Simulation summary

Within optB88-vdW, Pt3CuAl8 [Cmmm] is found to have a N(E) within ~0.4 eV of E_F of 0.369 states/eV per atom. Te incorporated on the P sublattice in ordered SnAs₀.₇₅P₀.₂₅ [Pm-3m, No. 221] (1 in 4) was studied in DFT-PBEsol, where its N(E) within ~0.4 eV of E_F equals 0.382 states/eV per atom. Within PBE+D3(BJ), Bi substituting for Sn (site 2 of 2) in MoReSn2S8 [Pmm2] (1 in 4) is found to have a N(E) within ~0.4 eV of E_F of 0.363 states/eV per atom. Within DFT-r2SCAN, P substituting for C in TiNbC2 [R-3m] (1 in 14) is found to have a N(E) within ~0.4 eV of E_F of 0.322 states/eV per atom. Within DFT-PBE, Al incorporated on the Ni sublattice (10-fold site) in Ge₂Ni₃PtSi₂ [Amm2, No. 38] (1 in 12) is found to have a N(E) within ~0.4 eV of E_F of 0.357 states/eV per atom. Ga₄Ti₂Y [I4/mmm, No. 139] was studied in r2SCAN+rVV10, where its N(E) within ~0.4 eV of E_F equals 0.687 states/eV per atom. Within optB88-vdW, CGe₂Si [P3m1, No. 156] is found to have a N(E) within ~0.4 eV of E_F of 0.157 states/eV per atom. Within DFT (LDA), Li incorporated on the Fe sublattice in a sheet of iron(II) sulfide (25% Li) is found to have a N(E) within ~0.4 eV of E_F of 0.716 states/eV per atom, a spin polarisation of the electronic states near the Fermi level of 1.24 %, a total spin moment per cell of 1.564 μB and a maximum local spin moment of 0.719 μB. Within DFT-PBEsol, Ni3RuSi8 [Pm-3m] is found to have a N(E) within ~0.4 eV of E_F of 0.218 states/eV per atom, a highest zone-center phonon frequency of the computed cell of 441.1 cm⁻¹ and a mixing energy relative to NiSi₂ and RuSi₂ in the Fm-3m structure of -53.92 meV per atom. Within DFT-PBE, the neutral H interstitial in Pt₃S₂Se₄ [P-3m1, No. 164] (36-atom cell) is found to have a N(E) within ~0.4 eV of E_F of 0.238 states/eV per atom. A neutral Mo vacancy defect in MoS₂Se₂V [P3m1, No. 156] (24-atom cell) was studied in PBE+D3(BJ), where its N(E) within ~0.4 eV of E_F equals 0.576 states/eV per atom, its spin polarisation of the electronic states near the Fermi level equals -7.75 %, its total spin moment per cell equals 2.986 μB and its maximum local spin moment equals 0.698 μB. Within DFT-r2SCAN, a neutral Nb vacancy defect in MoNb₂Si₆ [C222, No. 21] (36-atom cell) is found to have a N(E) within ~0.4 eV of E_F of 0.276 states/eV per atom.